DFT results

Crystal, Case, Method, Remark, "ΔE_B(Zn 1s, initial state) with respect to the pristine-film Zn average [eV]", "ΔE_B(Zn 1s, initial state) with respect to the same site in the defect-free cell [eV]"
low-density a-InGaZnO4 model with ρ = 5.24 g·cm⁻³, "Zn atom (bonded to 4 O; 2.70 Å from the defect) (the lower in shift of 2 such) at interstitial H (charge +1; as a hydroxyl; nearest metals Zn at 2.7 Å, Zn at 2.7 Å, Zn at 2.7 Å, Zn at 3.5 Å and In at 3.8 Å)", DFT (r2SCAN), "not checked against measurements; a learned potential made the glass; without the cell's charged background, about 0.2 eV higher per unit of positive charge; with the core hole its sign may differ", 0.33, 0.33